First-principles data

We ran HISS on V_O–S complex near the a-HfO2/a-In2O3 interface (2.0 Å into the amorphous HfO2 from interface 1) (remark: one site in one model; shallow levels aren't counted; includes a wider rearrangement of the stack) and found that its preferred charge state for a Fermi level at the valence band top of amorphous In2O3 is 4 e and its stable defect charge for the Fermi level at the bottom of the conduction band of amorphous In2O3 is 2 e.